Computed values

PBE predicts that Ag3LiC2O6 (space group P1, No. 1) (remark: doubtful: it includes the strain energy of another functional's geometry) has an energy of mixing from Ag2CO3 and Li2CO3 in the P21/m structure of 19.23 meV/atom.